Computed values

Zr(NEtMe)4 adsorbed on β-Si3N4(0001) with 6.0 NH2 and 6.0 NH per nm², coverage 0.67 per nm², intact; ωB97M-V//r2SCAN+rVV10 (remark: not checked against measurements); E_ads (negative for stable adsorption): -1.04 eV
tetragonal (P42/nmc) Hf0.5Zr0.5O2 with V on 6.25% of the cation sites and N on 3.12% of the anion sites, stress-free, one quasi-random Hf15Zr15V2O62N2 cell; r2SCAN+rVV10 (remark: not checked against measurements); minimum pseudocubic lattice parameter: 5.055 angstrom; intermediate pseudo-cubic cell parameter: 5.063 angstrom; longest cell edge in the pseudocubic setting: 5.207 angstrom
ZrO₂ in the tetragonal P42/nmc phase with 12.5% tellurium substitution on the cation sublattice, stress-free, Zr₂₈Te₄O₆₄ SQS supercell, one configuration; HSE06 (remark: the same calculation in r2SCAN+rVV10 missed its lab check; the tetragonal cell is distorted, and is tetragonal only on average; the cell is held, and may deform if free); mean static k value at fixed strain: 48.3; ε_min^S (static, smallest principal value): 25.4; second-largest principal static permittivity at constant strain: 37.9; largest eigenvalue of the static dielectric tensor at fixed strain: 81.6
the aqueous equilibrium [PbCl3(H2O)]⁻ + Cl⁻ ⇌ [PbCl4]²⁻ + H2O; ωB97M-V/SMD//B3LYP-D4 with 12 explicit outer waters (remark: this method missed its lab check; the method's mean absolute error on like measurements is 1.8 log units; a species may have a lower form); log stability constant (log₁₀ K) at 25 °C: -0.1; ΔG° of reaction at 25 °C: 0.7 kJ mol⁻¹